Computed values

Task: estimate the DFT-PBEsol result for orthorhombic ordered K0.75Rb0.25F [Cmmm, no. 65].
Answer: volume 20 Å³/atom

Q: What does optPBE-vdW give for LaGaIn2O6 [R-3]?
A: The calculated band gap is 2.4 eV.

Task: estimate the rVV10 result for monoclinic Ge3O4 [P21/c, no. 14] (uniaxial strain ε = +1.5% along [001]).
Answer: energy relative to the unstrained cell 1.018 meV/atom and uniaxial stress, positive in tension 1.665 GPa

Task: estimate the RPA@r2SCAN result for rhombohedral Na2SnTeO6 [R3, no. 146].
Answer: energy of formation -1.7 eV/atom